{"compound": "Th2O2Te", "space_group": "I4/mmm", "method": "r2SCAN", "net magnetization [μB/atom]": 0.1}
{"compound": "Sn2ClF3", "space_group": "P213", "method": "r2SCAN", "net magnetization [μB/atom]": 0.0}
{"compound": "KTlBi2S4", "space_group": "Imma", "method": "r²SCAN+rVV10", "D_calc [g cm⁻³]": 6.18, "energy relative to competing phases [meV per atom]": 18, "crystal binding energy relative to isolated atoms [eV atom⁻¹]": 3.29}
{"compound": "MgPdCl5", "space_group": "P-1", "method": "r²SCAN+rVV10", "heat of formation [eV atom⁻¹]": -1.3}
{"compound": "Tl3PO4", "space_group": "P63", "method": "r²SCAN+rVV10", "net magnetization [μB/atom]": 0.0}
{"compound": "Li2CeN2", "space_group": "P-3m1", "method": "r2SCAN", "D_calc [g cm⁻³]": 5.02, "energy relative to competing phases [meV per atom]": -145, "crystal binding energy relative to isolated atoms [eV atom⁻¹]": 4.46}
{"compound": "Zr2CBi2", "space_group": "P-3m1", "method": "r²SCAN+rVV10, from the optical spectrum", "conduction-electron plasma energy [eV]": 5.50}
{"compound": "WNiIr2", "space_group": "Cmcm", "system": "(001)-oriented surface, ISPIN = 1", "method": "PBEsol", "workfunction [eV]": 5.4}
{"compound": "CrCuB", "space_group": "Cmcm", "method": "r2SCAN", "mean atomic volume [A^3/atom]": 10}
{"compound": "LiAlF4", "space_group": "Cmmm", "method": "r²SCAN+rVV10", "static relative permittivity": 6}
{"compound": "BiCl3", "space_group": "Pnnm", "method": "r²SCAN+D4", "heat of formation [eV atom⁻¹]": -1.2, "measured": "BiCl3 (phase not stated): formation enthalpy = -379.1 kJ/mol, or -0.9823 eV/atom (298 K)"}
{"compound": "CsClF", "space_group": "I4/mmm", "system": "gap: HSE06", "method": "the Bethe-Salpeter equation (on r²SCAN's bands, from HSE06's gap)", "energy of the lowest optically active exciton (with E_g from HSE06) [eV]": 3.46}
{"compound": "CaYPt2", "space_group": "Fm-3m", "method": "r2SCAN", "solar absorptance α_s (flat surface) [%]": 36, "plasmonic figure of merit −ε′/ε″ at 633 nm": 0.92, "reflectance at 633 nm [%]": 69, "daylight transmittance at a film thickness of 10 nm [%]": 42, "ΔR between polarizations at 633 nm [points]": 0, "ω_p,mid/ω_p,max (principal values)": 1}
{"compound": "CsLuTe2", "space_group": "R-3m", "method": "r2SCAN", "static relative permittivity": 12}
{"compound": "Li3Pd3InGe5", "space_group": "Pbam", "method": "r²SCAN, from the Fermi surface", "average plasma frequency [eV]": 2.65}
{"compound": "V3ReOs", "space_group": "R3m", "method": "r2SCAN", "heat of formation [eV atom⁻¹]": -0.4}
{"compound": "Ni2InSb", "space_group": "P-6m2", "method": "r2SCAN", "line resistivity at 8 nm linewidth and 300 K (square cross-section, r2SCAN) [μΩ cm]": 13.1}
{"compound": "Ag2InS2I", "space_group": "I-4m2", "method": "r²SCAN+rVV10", "D_calc [g cm⁻³]": 5.33, "energy relative to competing phases [meV per atom]": 29, "crystal binding energy relative to isolated atoms [eV atom⁻¹]": 3.20}
{"compound": "Hg2Nb2O6Se", "space_group": "Fd-3m", "method": "r2SCAN", "mean atomic volume [A^3/atom]": 14}
{"compound": "Na4Te3", "space_group": "R-3m", "method": "HSE06", "calculated min. direct gap [eV]": 1.52}
{"compound": "hexagonal La2O2S", "method": "r²SCAN+rVV10", "net magnetization [μB/atom]": 0.0}
{"compound": "ErInTe2", "space_group": "R-3m", "method": "r2SCAN", "remark": "4f levels left out", "calculated band gap [eV]": 0.2}
{"compound": "Nb2ReRh", "space_group": "Fm-3m", "method": "r2SCAN", "maximum atomic magnetic moment μ_max [μB]": 0.57, "spontaneous magnetization [T]": 0.00, "modulus of the electron spin polarization P(E_F) [%]": 0.0, "FM stabilisation energy against the most favourable competing order [meV per magnetic atom]": -17}
{"compound": "ThH2Br2", "space_group": "P63mc", "method": "PBEsol's bands and phonons, by Fröhlich's formula", "dimensionless Fröhlich electron–phonon coupling for the carrier type with the stronger coupling": 2.6}